Task: estimate the DFT (PBEsol) result for Pt on the Si site in Co2FeSi in Fm-3m (1 in 8).
Answer: spin polarization ratio near the Fermi energy -57.65 % and largest local magnetic moment (spin contribution) 2.733 Bohr magnetons

Task: estimate the DFT (PBEsol) result for a (100)-oriented EuCoGe3 surface in I4mm (4.2 Å film) (remark: doubtful).
Answer: spin polarization ratio near the Fermi energy 28.45 %

Q: What does HSE06 hybrid DFT give for Ti on the Zr site in Sr2ZrAlO6 in Fm-3m (1 in 4)?
A: The spin polarization ratio near the Fermi energy is -89.60 % and the largest local magnetic moment (spin contribution) is 0.254 Bohr magnetons.

Task: estimate the r2SCAN meta-GGA result for a (110)-oriented Ti3Co2 surface in P4/mmm (4.2 Å film) (remark: doubtful).
Answer: spin polarization ratio near the Fermi energy 6.79 %

Q: What does r2SCAN meta-GGA give for S substituting for O (next to 1 Nb and 2 V) in VNbO4 in I-4m2 (1 in 20)?
A: The spin polarization ratio near the Fermi energy is 86.81 %, the total magnetic moment per cell is 9.783 Bohr magnetons and the largest local magnetic moment (spin contribution) is 1.577 Bohr magnetons.

Task: estimate the r2SCAN meta-GGA result for Heusler FeCo2Ge in Fm-3m (remark: doubtful).
Answer: spin polarization ratio near the Fermi energy 23.80 %

Q: What does WC give for a (110)-oriented FePt2Zn surface in P4/mmm (3.9 Å film) (remark: doubtful)?
A: The spin polarization ratio near the Fermi energy is -48.80 %.

Q: What does r2SCAN meta-GGA give for a (110)-oriented Sc4AgCu surface in P4/mmm (9.1 Å film)?
A: The spin polarization ratio near the Fermi energy is -3.62 %.

Task: estimate the HSE06 hybrid DFT result for Mn on the Cu site (5-fold site) in Sr2MgCu3As4 in C222 (1 in 9) (remark: doubtful).
Answer: spin polarization ratio near the Fermi energy -10.01 %

Task: estimate the MS-B86bl result for a two-dimensional crystal of SnTaVS6 in Cm (2 layers).
Answer: spin polarization ratio near the Fermi energy 84.48 % and largest local magnetic moment (spin contribution) 1.653 Bohr magnetons

Q: What does DFT (PBEsol) give for a (100)-oriented Pr2BiO2 surface in I4/mmm (5.9 Å film)?
A: The spin polarization ratio near the Fermi energy is 94.13 % and the largest local magnetic moment (spin contribution) is 1.855 Bohr magnetons.

Task: estimate the DFT (PBEsol) result for a (10-11)-oriented FeRh4Si2 surface in R-3m (3.5 Å film) (remark: doubtful).
Answer: spin polarization ratio near the Fermi energy -29.34 %

Task: estimate the HSE06 hybrid DFT result for a neutral Ni antisite on the Sb site in CoNi2InSb in P-6m2 (30-atom cell).
Answer: spin polarization ratio near the Fermi energy -23.44 %, total magnetic moment per cell 12.63 Bohr magnetons and largest local magnetic moment (spin contribution) 1.710 Bohr magnetons

Task: estimate the DFT-LDA result for the (110) surface of MnCu2Al Heusler alloy in Fm-3m (8.3 Å film) (remark: doubtful).
Answer: spin polarization ratio near the Fermi energy -22.04 %

Task: estimate the BEEF-vdW result for Zr2Co12P7 in P-6 (remark: doubtful: the average over energy may be far from the value at the Fermi level itself, and can even change the other way).
Answer: spin polarization ratio near the Fermi energy -16.61 %

Task: estimate the r2SCAN+rVV10 result for a two-dimensional crystal of Fe2Ga2S5 in P63/mmc (1 layer) (remark: not the ground state).
Answer: spin polarization ratio near the Fermi energy -99.96 % and largest local magnetic moment (spin contribution) 3.576 Bohr magnetons

Q: What does r2SCAN meta-GGA give for the (110) surface of Rh2CoAl in Fm-3m (8.3 Å film) (remark: doubtful)?
A: The spin polarization ratio near the Fermi energy is -63.49 %.

Task: estimate the OFR2 result for a neutral Rh antisite on the As site in Rh2Ni2AsP in P4mm (24-atom cell).
Answer: spin polarization ratio near the Fermi energy -7.56 %, total magnetic moment per cell 2.994 Bohr magnetons and largest local magnetic moment (spin contribution) 0.986 Bohr magnetons

Task: estimate the DFT-LDA result for a (111) thin film of PrSn3 (about 8 Å thick, with Pb for the outermost Sn).
Answer: spin polarization ratio near the Fermi energy 86.50 % and largest local magnetic moment (spin contribution) 2.132 Bohr magnetons

Task: estimate the DFT (PBEsol) result for the (010) surface of MnRh6Al5 in Cmmm (6.3 Å film) (remark: doubtful).
Answer: spin polarization ratio near the Fermi energy 2.96 %

Task: estimate the mBEEF result for a (010)-oriented HfZrVN3 surface in Imm2 (8.9 Å film) (remark: doubtful).
Answer: spin polarization ratio near the Fermi energy -8.74 %

Task: estimate the r2SCAN+rVV10 result for Cu2Ti3CrS8 in R-3m (remark: not the ground state; doubtful).
Answer: spin polarization ratio near the Fermi energy -21.55 %

Q: What does DFT (PBEsol) give for Co on the Pd site in PtPd3In4 in R3 (1 in 12)?
A: The spin polarization ratio near the Fermi energy is -16.06 %, the total magnetic moment per cell is 1.159 Bohr magnetons and the largest local magnetic moment (spin contribution) is 0.988 Bohr magnetons.

Task: estimate the DFT (PBEsol) result for Au on the Co site in CaCoSb2 in P4/nmm (1 in 8).
Answer: spin polarization ratio near the Fermi energy -6.50 % and largest local magnetic moment (spin contribution) 0.815 Bohr magnetons